Computed values

PBEsol run on corundum-type indium oxide(0001), 9.7 Å film finished: ionization energy = 6.58 eV; vs measured: In2O3 (Ia-3): ionisation energy 8.15 eV
PBEsol run on monoclinic zirconia(0 1 0) [P21/c, #14], 10.5 Å film finished: ionization energy = 3.69 eV
revPBE+D3(BJ) run on AgF2Li(10-10) [R-3m, #166], 4.3 Å film finished: ionization energy = 4.57 eV
PBE0@PBE run on layered hexagonal aluminum nitride(10-10), 17.2 Å film finished: ionization energy = 5.74 eV; vs measured: AlN (P63mc): ionisation energy 9.5 eV (air-exposed epitaxial film, unchanged after sputter and anneal, synchrotron ARUPS)
LDA run on fluorite cadmium fluoride(1 1 0), 7.5 Å film finished: ionization energy = 7.71 eV; vs measured: CdF2 (Fm-3m): ionisation energy 11.7 eV (photoemission threshold, Ar-sputtered and annealed surface, UPS)
PBEsol run on ordered SnS1.5Se0.5(1 1 0) [Imm2, #44], 5.2 Å film finished: ionization energy = 5.71 eV
LDA run on Ga2SeS [P3m1], sheet, 3 layers (remark: doubtful) finished: ionization energy = 5.11 eV
HSE06@PBE run on Pb3CdTe4 [C2/m], (100) surface, 14.6 Å film finished: ionization energy = 4.34 eV
PBEsol run on tetragonal strontium magnesium tungstate(1 0 0), 11.1 Å film finished: ionization energy = 5.47 eV
PBE run on lonsdaleite (C) [P63/mmc], (10-11) surface, 4.8 Å film, hydrogen-capped finished: ionization energy = 3.92 eV
rSCAN run on wurtzite BeSe [P63mc], (11-20) surface, 7.3 Å film finished: ionization energy = 6.55 eV
r2SCAN run on ordered In0.25Ga0.75P(11-20) [P3m1, #156], 4.0 Å film finished: ionization energy = 5.96 eV